First-principles data

Task: estimate the r2SCAN result for an In atom (bonded to 6 O at 2.11 to 2.32 Å) in amorphous ternary oxide containing indium and gallium in a mole ratio of 2 to 1 (quenched structure 2, no defects) (remark: such values missed their lab check, which had only other elements; a learned potential made the glass).
Answer: C_Q(¹¹⁵In) -171 MHz and quadrupole asymmetry parameter η 0.43

Task: estimate the PBEsol ΔSCF on r²SCAN geometries result for Mg on In's site next to Si on In's site in bixbyite In2O3 (Ia-3) (charge 0, on the In site with 6 O at 2.13 to 2.23 Å, atom: Mg with 5 O at 2.05 to 2.17 Å, part of the defect) (remark: such values missed their lab check, which had only other elements; the frozen core may make Mg's shifts 10 to 20% too large).
Answer: Mg 2p core-level binding energy shift relative to substitutional Mg on the In site in charge state -1 0.63 eV

Task: estimate the r2SCAN result for substitutional technetium in Si (ground-state structure at each charge state q).
Answer: one third of the trace of the isotropic elastic dipole tensor, Tr(P)/3, in the -1 charge state with the Fermi energy at the valence-band edge (positive if the defect expands the lattice) -0.4 eV

Q: What does r²SCAN molecular dynamics give for a PKA on the C sublattice of C (#227) (PKA coordinated by 4 C, 184-atom supercell, 0 K, recoil direction [-1 0.19 0], 47° from the direction to a bonded neighbor, impact parameter 0.7 Å with the C atom 3.5 Å ahead, single trajectory, PKA energy 35.7 eV)?
A: The primary knock-on atom (PKA) kinetic energy Ek at a simulation time of 2.41 fs is 29.27 eV, the primary knock-on atom (PKA) kinetic energy Ek at a simulation time of 3.47 fs is 24.73 eV, the primary knock-on atom (PKA) kinetic energy Ek at a simulation time of 5.24 fs is 19.16 eV, the primary knock-on atom (PKA) kinetic energy Ek at a simulation time of 7.22 fs is 15.79 eV, the primary knock-on atom (PKA) kinetic energy Ek at a simulation time of 11.22 fs is 6.42 eV and the primary knock-on atom (PKA) kinetic energy Ek at a simulation time of 16.85 fs is 0.69 eV.

Task: estimate the LAK on r²SCAN geometries result for an O atom (bonded to 2 Ga and 1 Zn; 3.06 Å from the defect) at an O vacancy (charge 0; the missing O was bonded to 2 Ga and 2 Zn; nearest metals Ga at 1.6 Å, Ga at 1.7 Å, Zn at 2.6 Å, Zn at 2.8 Å and Zn at 3.3 Å) in amorphous Ga-Zn oxide (Ga:Zn = 1:2) (remark: such values missed their lab check; a learned potential made the glass; includes a lasting rearrangement of the glass).
Answer: ¹⁷O quadrupole coupling constant (C_Q) 5.07 MHz

Task: estimate the harmonic transition-state theory on rev-vdW-DF2 result for CFO(a) → CO(a) + F(a) on the Co(0001) facet (remark: this method missed its lab check on barriers).
Answer: log10 of the forward rate coefficient in s⁻¹ at 200 °C 10.8, log10 of the forward rate coefficient in s⁻¹ at 300 °C 11.2, log10 of the forward rate coefficient in s⁻¹ at 400 °C 11.5 and log10 kb (s⁻¹ per site, unit coverages) at 300 °C -1.3

Q: What does RPBE//rev-vdW-DF2 give for W(110) with adsorbed CH3C(CH3)O (remark: the same calculation in rev-vdW-DF2 missed its lab check on binding energies)?
A: The ΔG of adsorption at 200 °C and a pressure of 10 Pa, harmonic adsorbate model is 0.64 eV, the ΔG of adsorption at 300 °C and a pressure of 10 Pa, harmonic adsorbate model is 0.93 eV and the ΔG of adsorption at 400 °C and a pressure of 10 Pa, harmonic adsorbate model is 1.21 eV.

Q: What does HSE06 on r²SCAN geometries give for an O atom (bonded to 3 In and 1 Zn; 2.57 Å from the defect) at an O vacancy holding one H (charge +1; as H on metal; the missing O was bonded to 3 In and 1 Zn; nearest metals Zn at 1.9 Å, In at 2.1 Å, In at 2.2 Å, In at 2.4 Å and In at 3.6 Å) in In-Ga-Zn oxide (amorphous, 4:1:1 metal atomic ratio) (remark: such values missed their lab check; a learned potential made the glass)?
A: The ¹⁷O quadrupole coupling constant (C_Q) is 4.66 MHz.

Q: What does ωB97M-V//ωB97X-D3(BJ) give for gaseous ZnEt(SiMe3) (name: ethyl(trimethylsilyl)zinc) (remark: the ion is at best metastable)?
A: The RMS radius of the excess-electron orbital in the relaxed anion is 2.7 Å.

Task: estimate the r²SCAN+rVV10 result for the band of the bend of OH bonded to Si (mixed with the Si-O stretch of OH bonded to Si; motion of the slab's own bonds; the 4th highest in wavenumber of 4 such; one mode per cell) at the reacting site before the step O-H* + SiMe2(NMe2)2 → O-SiMe(NMe2)2* + CH4 on amorphous SiO2 slab bearing 4.1 OH per square nanometer of surface (1.5 nm² surface cell) (remark: one small patch, and a learned potential made the glass; less sure, as it couples to atoms that were held).
Answer: relative weight of the specified vibration in the band 61 %

Task: estimate the ωB97M-V//ωB97X-D3(BJ) result for the loss of F⁻ from CFClI on gas-phase electron attachment to leave neutral CClI (remark: not checked against measurements).
Answer: thermochemical threshold Eth(0 K) 0.96 eV

Task: estimate the LDA result for the tetragonal P42/nmc phase of Hf0.5Zr0.5O2 with La on 6.25% of the cation sublattice, 1.56% of O sites vacant for charge compensation and a further 1.56% vacant without compensation (fully relaxed, single Hf15Zr15La2O62 SQS) (remark: the same calculation in r2SCAN+rVV10 missed its lab check; the tetragonal cell is distorted, and is tetragonal only on average; the cell is held, and may deform if free; linear only in small fields; functionals disagree widely).
Answer: ⟨ε^S⟩, static relative permittivity 37.6, lowest eigenvalue of the clamped static dielectric tensor 24.7, intermediate principal component of the static permittivity tensor (clamped) 40.0 and highest principal component of the static clamped-strain permittivity 48.0

Q: What does r²SCAN ΔSCF on r²SCAN+rVV10 geometries give for a C atom (bonded to 2 H and C, and to Ru of the surface) of intact adsorbed C2H4 on clean RuAl(110) (areal coverage of 1.00 per square nanometer) (remark: not checked against measurements)?
A: The C 1s core-level shift (CLS) referenced to C with 2 H and one C as neighbors in the free C2H4 molecule, with the surface's pre-adsorption work function added is -2.57 eV, the initial-state C 1s CLS vs C bonded to 2 H and C in C2H4(g), with the adsorbate-free surface work function Φ added is 0.95 eV and the C 1s final-state shift vs. C bonded to 2 H and one C in gas-phase C2H4 after addition of the adsorbate-free substrate's work function is -3.52 eV.

Task: estimate the r²SCAN+rVV10 result for one Fe atom on free-standing monolayer 1H-WSe2 with one W vacancy (where it lands from above, in a periodic sheet of 80 atoms).
Answer: E_HOMO − E_vac (atom side) -4.89 eV and E_LUMO vs. vacuum level on the side with the atom -4.51 eV

Task: estimate the PBE0-D3(BJ)/SMD//B3LYP-D4 result for Si–O bond cleavage in Si(OH)F2-OSi(OH)3 (a cluster model of SiO2) by HF in aqueous solution (extra explicit waters: 3, etchant: 1 M, mechanism: associative, path: alternative to the lowest found) (remark: this method missed its lab check).
Answer: largest free energy barrier at 25 °C measured from the reactants or any preceding minimum 36.7 kJ mol⁻¹

Q: What does r²SCAN+rVV10 give for Hf0.5Zr0.5O2:Ce (Pca2₁, Ce on 6.25% of cation sites) ((111) film, biaxial strain ε = -1%, one quasi-random cation arrangement in a Hf15Zr15Ce2O64 cell)?
A: The effective coordination number of Ce is 6.7, the average bond length lav of Ce is 2.258 Å, the effective coordination number of Hf is 6.8, the average bond length lav of Hf is 2.129 Å, the effective coordination number of Zr is 6.8 and the average bond length lav of Zr is 2.141 Å.

Task: estimate the ωB97M-V//ωB97X-D3(BJ) result for the gas-phase dissociation PH2(vinyl)⁺ → PH2⁺ + C2H3 (remark: not checked against measurements).
Answer: E_diss at 0 K 4.45 eV

Task: estimate the PBE0-D3(BJ) result for the gas-phase reaction Ge(iPr)Cl3 → GeCl3 + iPr.
Answer: reactant Ge-C distance to the leaving group 1.946 Å, total Wiberg-Mayer bond order to the leaving ligand 0.84, inverse compliance constant of the breaking bond 241 N/m, Bader fragment charge of the leaving ligand before dissociation -0.18 e and non-ZPE-corrected dissociation energy to fragments in their unrelaxed geometries 335 kJ mol⁻¹

Task: estimate the r²SCAN + spin-orbit coupling result for A15 Mo3Sn (#223) (r2SCAN-relaxed structure).
Answer: average carrier speed at the Fermi level 5.70 ×10⁵ m/s

Q: What does LC-ωPBE-D3(BJ)/SMD//B3LYP-D4 give for F⁻-induced Si–O bond scission in Si(CH3)(OH)2–OH (low-k SiCOH cluster model) in aqueous solution (associative attack at 1 molar etchant, with 3 more water molecules included explicitly) (remark: this method missed its lab check)?
A: The ΔGRC relative to isolated reactants (T = 25 °C) is 10.4 kJ mol⁻¹, the free energy of the Si–F bond-forming transition state TS1 relative to the isolated reactants at 25 °C is 64.1 kJ mol⁻¹, the G(adduct intermediate) − G(separated reactants) at 25 °C is 50.7 kJ mol⁻¹, the Gibbs free energy of TS2 (Si–O bond cleavage with H transfer) relative to the separated reactants at 25 °C is 94.0 kJ mol⁻¹ and the G(product complex) − G(separated reactants) at 25 °C is 39.6 kJ mol⁻¹.

Task: estimate the rev-vdW-DF2 result for WCl6 adsorbed on bare C54-TiSi2(001) (coverage 0.64 per nm², reacted: split into WCl3 (on Si and Ti) and 3 × Cl (on Ti), 3 W-Cl bonds opened) (remark: not checked against measurements; the thin slab distorts; the surface is metastable, as it has a lower form; other products may be lower).
Answer: adsorption energy with surface reaction, referenced to the gas-phase molecule (exothermic negative) -8.45 eV

Task: estimate the ωB97M-V//ωB97X-D3(BJ) result for the gas-phase dissociation GeMe2Cl⁻ → GeMe2⁻ + Cl (remark: not checked against measurements).
Answer: E_diss at 0 K 4.69 eV

Q: What does PBEsol on HSE06 geometries give for nitrogen replacing oxygen complexed with a zinc vacancy in O1 Zn1 (q = 0, S = 1/2, approximately C1 symmetry) (remark: this charge is never the stable one)?
A: The N↑ − N↓ summed over all N atoms is 0.63 electrons, the N↑ − N↓ summed over all O atoms is 0.30 electrons and the N↑ − N↓ summed over all Zn atoms is 0.07 electrons.

Task: estimate the r²SCAN+rVV10 result for a shorted capacitor of tetragonal (P4mm) BaTiO3 (001) between Cr(001) electrodes (16 cation planes thick, ending in TiO2 below and BaO above, bcc Cr strained to fit the film, single domain, polarized away from the top interface, reached by spontaneous reversal from the opposite polarity) (remark: not checked against measurements).
Answer: out-of-plane strain at the film centre with respect to bulk constrained to the same in-plane lattice 0.1 % and mean bulk cation–anion polar displacement along the out-of-plane direction 0.14 Å